Calculated properties

When ordered W0.5Mo0.5O3 [Imma, no. 74] (+1.5% uniaxial strain along [010], other dimensions held) is calculated with r²SCAN, the average nearest-neighbour interatomic distance is 1.818 Å, the shortest bond length from Mo to its first coordination sphere is 1.720 Å and the first-shell Mo bond distance (max.) is 1.922 Å.
We ran rVV10 on the vanadium molybdenum chloride VMoCl6 [P-31m, no. 162] (-2% biaxial strain in the (10-10) plane) and found that its mean density of states in a window of roughly ±0.2 eV centred on E_F is 0.602 states/eV per atom, its spin polarization ratio near the Fermi energy is 80.86 %, its largest single-site spin moment (m_max) is 1.402 μB, its energy relative to the unstrained structure is 4.111 meV/atom and its mean in-plane stress σ_∥ (positive = tensile) is -1.515 GPa.